Calculated properties

With DD-r²SCAN, we obtain for Se on Si's site next to Se on Si's site in diamond cubic Si (Fd-3m) (net spin 0 μB at charge +2 and 1 μB at charge +1) (remark: such barriers missed their lab check, and real ones can be far lower) a Marcus barrier for electron capture in charge state +2 of 1.86 eV.
Calculations on trisilicon tetranitride (P63/m) (β-Si3N4 prototype, uniaxial strain ε_zz with z ⊥ (11-20), ε_xx = ε_yy = ε_xy = 0) with r²SCAN yield a stored elastic energy at 18% elongation of 384.4 meV atom⁻¹, a stored elastic energy at 20% elongation of 456.9 meV atom⁻¹, a stored elastic energy at 21% elongation of 496.5 meV atom⁻¹, a stored elastic energy at 21.8% elongation of 524.5 meV atom⁻¹, a stored elastic energy at 22.5% elongation of 551.8 meV atom⁻¹ and a stored elastic energy at 24% elongation of 602.4 meV atom⁻¹.
With HSE06-D3(BJ)//r²SCAN+rVV10, we obtain for the reaction Ni* + 2 Cl* + CNCH3(g) → Ni vacancy + NiCl2(CNCH3)(g) at a top Ni atom (originally bonded to 5 Cl) on NiCl2(10-14) (1.44 nm² cell) (remark: not checked against measurements; another spin state is close in energy) an overall reaction energy per atom removed of 2.07 eV.
With HSE06 on r²SCAN+rVV10 geometries, we obtain for non-polar orthorhombic (Pbcn) HfO2 with uncompensated vacancies on 1.56% of the O sites (Hf32O63 supercell, cell shape and volume relaxed to zero stress) (remark: not checked against measurements) a theoretical energy gap (counting any defect levels) of 2.86 eV.
With PBE0-D3(BJ)//ωB97X-D3(BJ), we obtain for dissociative ionization of gaseous IrH3 into IrH2 + H⁺ + 2 e⁻ by electron impact (remark: not checked against measurements) an E_th (thermochemical, 0 K) of 16.71 eV.
Calculations on the P21/c monoclinic phase of HfO2 with Al dopants on 3.12% of cation sites and Nb co-dopants on 3.12% (0 GPa, Hf30AlNbO64 quasirandom supercell, single configuration) with DFT-LDA (remark: not checked against measurements) yield a ΔE relative to the polar Pca2_1 phase of -53.1 meV per formula unit.
With ωB97M-V without VV10//ωB97X-D3(BJ), we obtain for gaseous P(CF3)3 (name: tris(trifluoromethyl)phosphine) a net dipole moment of 1.01 D.
Calculations on the elementary step HCHO* → CH2* + O* on Si-terminated MoSi2(10-11) (hexagonal phase) with rev-vdW-DF2 yield a d_TS(C-O), breaking bond of 2.15 angstrom, a ν‡ (magnitude of the imaginary frequency, fixed slab) of 397 cm-1, a net adsorbate charge at the transition state from Bader analysis of -1.77 e and a ZPE correction to E_a,fwd of -0.09 eV.
With B2GP-PLYP-D3(BJ)//ωB97X-D3(BJ), we obtain for dissociative ionization of gaseous MoCl2(CO)2 into MoCl(CO)2 + Cl⁺ + 2 e⁻ by electron impact (remark: not checked against measurements; a ground state's spin is unsure) an E_th (thermochemical, 0 K) of 16.95 eV.
Calculations on HfO2:(Ga,Ta) in the polar Pca2₁ phase, on 12.5% and 12.5% of cation sites respectively (zero stress, single Hf24Ga4Ta4O64 SQS, lowest-energy unconstrained switching path found, 32 f.u. reversed) with HSE06 on r²SCAN+rVV10 geometries (remark: not checked against measurements; the saddle is unconfirmed) yield a ferroelectric switching energy barrier of 4.5 meV per formula unit.
With B2GP-PLYP-D3(BJ)//ωB97X-D3(BJ), we obtain for the gas-phase dissociation SiF2(NMe2) → SiF2 + NMe2 (remark: not checked against measurements) an energy required to break the bond at T = 0 K of 2.11 eV.
Calculations on the reaction [C4H9O3P]H* + MoO2Cl2 → [C4H9O3P]MoOCl2(OH)* at a full inhibitor layer of butylphosphonic acid (bound by BuPO3H2 → PC4H10O3* + ½ H2; 5.4 per nm²), less one molecule per cell, on clean W(110) (1.48 nm² supercell) with optB88-vdW//r²SCAN+rVV10 (remark: not checked against measurements; its electronic state is in doubt; the reference layer relaxed to a lower form; the top may be a constrained point on the way into the layer) yield an E_TS − E(separated reactants) of -0.94 eV.
With HSE, we obtain for Sc on W's site in 2H-WSe2 (P63/mmc) (remark: less sure for a partly filled d or f shell; not checked against measurements) a (0/1−) level relative to the valence band maximum of 0.41 eV, a (0/1−) level's depth below the conduction band minimum of 1.10 eV, a (1−/2−) level relative to the valence band maximum of 0.87 eV and a (1−/2−) level's depth below the conduction band minimum of 0.65 eV.
Calculations on interstitial Sn (Sn(i)) diffusion in nickel monosilicide (Pnma) (lattice parameters b < a < c) with RPBE on r²SCAN geometries (remark: not checked against measurements) yield an energy barrier for migration parallel to [010] of 1.56 eV, a migration barrier in all three dimensions of 2.00 eV and a solution energy at the highest saddle point, relative to bulk Sn of 5.62 eV.
With CCSD(T)//ωB97X-D3(BJ), we obtain for the gas-phase dissociative ionization e⁻ + AlMe2(NHMe) → AlMe(NHMe) + CH3⁺ + 2 e⁻ (remark: not checked against measurements) an E_th (thermochemical, 0 K) of 13.38 eV.
With r²SCAN-D4//PBE0-D3(BJ), we obtain for the gas-phase reaction CoCp2 → Co + [CH]1[CH][CH][CH]([CH]2[CH][CH][CH][CH]2)[CH]1 (remark: the same calculation in ωB97M-V missed its lab check on main-group barriers; the saddle lies below the separated products; a ground state's spin is unsure; a bond opens before this saddle, over an unknown barrier; the products need a change of spin) an enthalpy of activation at 298 K for a single step of 268.1 kJ/mol.